At the scalar-relativistic MP2 level, an isolated neutral Xe–La atom pair (lowest electronic state found, relative to the separate atoms) (remark: not checked against measurements) shows an interaction potential at an internuclear distance of 3 Å of 0.430 eV, an interaction potential at an internuclear distance of 3.25 Å of 0.207 eV, an interaction potential at an internuclear distance of 3.5 Å of 0.126 eV and an interaction potential at an internuclear distance of 3.75 Å of 0.093 eV.
According to PBEsol, the step along [1-10] on the (110) surface of MoSi2 (C11b structure, unreconstructed, one layer high, from the vicinal (2 2 -1) surface with terraces 15.6 Å wide, third lowest-energy edge termination in PBEsol at midway chemical potentials, whose least coordinated atom is Mo with 5 neighbours, with 1 fewer Si atom per period than the crystal and its terraces would have, for the Si atom with 7 neighbours within 3.13 Å) has a displacement u_⊥ from the bulk lattice site (normal to the vicinal plane, positive outwards) of -0.08 Å and a mean signed deviation of bond lengths from their bulk values of -1.1 %.
According to transition-state theory on HSE06-D3(BJ)//r2SCAN+rVV10, the reaction OH* + MeSO3H → O3SMe* + H2O (MeSO3H = methanesulfonic acid) on methylated amorphous SiO2 (a model of SiOCH), with 2.8 Si-CH3 and 1.4 OH per nm² (1.45 nm² cell, gas at 10 Pa) (remark: r2SCAN+rVV10 missed its lab check on sticking probabilities; a higher saddle may lie on the way; a lower path may exist; one patch of a glass that a learned potential made; the saddle covers only part of the step; the slab may have a lower form) has a log10 of the net turnover frequency in s⁻¹ at 150 °C, neglecting competing reactions of -2.0, a log10 of the net turnover frequency in s⁻¹ at 250 °C, neglecting competing reactions of -1.9, a log10 of the net turnover frequency in s⁻¹ at 350 °C, neglecting competing reactions of -1.8 and a log10 of the net turnover frequency in s⁻¹ at 450 °C, neglecting competing reactions of -1.7.
According to r2SCAN+rVV10//rev-vdW-DF2, the fragmentation of adsorbed TiI4 into adsorbed TiI3 and one iodine adatom on the Si-terminated (111) face of C54 TiSi2 precovered with chlorine at an areal density of 10.3 atoms/nm² (1.36 nm² cell) (remark: the same calculation in rev-vdW-DF2 missed its lab check on clean surfaces' barriers; the layer has a lower arrangement that the search missed; the surface itself rearranges; counts from the reactant's rearranged layer; the top may be too high, as its layer is in a higher form than the reactant's; may include a further rebuilding of the surface) has an apparent activation energy relative to the gas-phase reactant of 0.88 eV.
At the ωB97M-V//ωB97X-D3(BJ) level, gaseous CoCl(CO)2⁺ (cation of: dicarbonylchlorocobalt) shows a multiplicity of the electronic ground state of 4.
At the r2SCAN level, polar Pca2₁ Hf0.25Zr0.75O2 containing Ba on 6.25% of cation sites together with compensating O-site vacancies on 3.12% of O sites (stress-free, one quasi-random Zr23Hf7Ba2O62 cell, single domain, axis 1 the long one and 3 along the polarization as counted from fluorite) (remark: not checked against measurements) shows an e33 piezoelectric coefficient of -1.47 C/m², an e31 piezoelectric coefficient of -1.85 C/m², an e32 piezoelectric coefficient of -2.17 C/m², an e15 piezoelectric coefficient of -0.45 C/m² and an e24 piezoelectric coefficient of 0.48 C/m².
At the RPBE//rev-vdW-DF2 level, CH3CCCCH2* dissociation into CH3CC* and CH2C* on the Al/Rh-terminated RhAl(110) surface shows an energy barrier for the surface reaction from the adsorbed initial state of 1.46 eV.
According to r2SCAN with semicore states, a Zn atom (bonded to 4 O at 1.92 to 2.04 Å) in amorphous InGaZnO4 (defect-free, quenched sample 3) (remark: such values missed their lab check; a learned potential made the glass) has a ⁶⁷Zn C_Q of 18.7 MHz.
According to PBEsol on r2SCAN geometries, an Mo atom dissolved interstitially in amorphous GeSe2 (charge 0, mean over cells' lowest sites) (remark: not checked against measurements; a learned potential made the glass; the guest binds to a flaw of the glass in some cells; the glass settled further in some cells) has an E_sol (ref. bulk Mo) of -0.16 eV and a solution energy referenced to the isolated Mo atom of -7.28 eV.
At the LAK on r2SCAN geometries level, an O atom (bonded to 4 In at 2.06 to 2.22 Å) in amorphous In2O3 (defect-free, quenched sample 2) (remark: such values missed their lab check; a learned potential made the glass) shows a C_Q(¹⁷O) of -2.36 MHz.
At the HSE06 on r2SCAN geometries level, an O atom (bonded to 2 In and 1 Zn; 3.00 Å from the defect) at an O vacancy (charge +2; the missing O was bonded to 1 In, 1 Ga and 1 Zn; nearest metals Zn at 2.3 Å, Ga at 2.7 Å, In at 3.0 Å, In at 3.1 Å and Ga at 3.4 Å) in a-In–Ga–Zn–O with cation ratio In:Ga:Zn = 2:1:2 (remark: such values missed their lab check; a learned potential made the glass) shows a C_Q(¹⁷O) of 5.91 MHz.
According to PBEsol, grain boundary diffusion of Cl in bcc Mo along the Σ3(112)[1-10] symmetric tilt boundary (remark: the same calculation in r2SCAN missed its lab check) has a solute segregation energy from the preferred site in bulk molybdenum (negative for binding) of -0.50 eV.
According to B2GP-PLYP-D3(BJ)//ωB97X-D3(BJ), the gas-phase dissociation ReO3(OMe) → ReO2(OMe) + O (remark: not checked against measurements) has a bond cleavage energy at 0 K of 6.07 eV.
According to optB88-vdW//r2SCAN+rVV10, the reaction PH2(tBu) → PH(tBu)* + H* (opening one of the surface's Si-Si bonds; PH2(tBu) = (tert-butyl)phosphine) on Si(100)-(2×1) with Cl-Si-Si-Cl surface dimers (one Cl per dimer atom) (1.18 nm² cell) (remark: not checked against measurements) has a final-state energy with products adsorbed, relative to reactants at infinite separation of 0.25 eV.
According to r2SCAN-D4//ωB97X-D3(BJ), dissociative electron ionisation of an isolated MoFCl5 molecule into MoFCl4⁺, atomic chlorine and 2 outgoing electrons (remark: not checked against measurements) has a thermodynamic threshold (T = 0 K) of 10.75 eV.
At the RPBE + harmonic transition-state theory on rescaled rev-vdW-DF2 geometries and vibrations level, outward diffusion of N at the Al/Ni-terminated NiAl(110) surface (1.4 N atoms/nm², from its most stable site 2.15 to 4.3 Å deep to that up to 2.15 Å deep) (remark: not checked against measurements) shows a log₁₀(k/s⁻¹) at 200 °C of 9.1, a log₁₀(k/s⁻¹) at 300 °C of 9.8 and a log₁₀(k/s⁻¹) at 400 °C of 10.2.